DFT results

A neutral O vacancy (next to 1 Ti) in BaTiO3 (Pm) (30-atom cell) was studied in GGA-PBE, where its computed largest eigenvalue gap in the neighborhood of the Fermi level equals 2.098 eV and its computed energy gap between occupied and unoccupied states equals 0.000 eV. When undoped BaTiO3 (P4mm) is measured, the band gap is 3.05 eV (approximate value).
a Ta2WCN2(010) slab (#38) (18.4 Å slab) was studied in GGA-PBE, where its work function equals 4.4 eV.
Within GGA-PBE, a neutral As vacancy (next to 3 Mn and 6 Pd) in MnPdAs (P31m) (27-atom cell) is found to have a near-Fermi-level density of states (DOS, window half-width ≈ 0.4 eV) of 0.513 states/eV per atom, a near-EF spin polarization of -7.44 %, a net μ_spin per cell of 35.36 μ_B and a maximum spin magnetic moment on a single atom of 3.923 μ_B.
The (010) surface of CV2 (Pbcn) (5.7 Å film) was studied in DFT-LDA, where its work function equals 3.8 eV.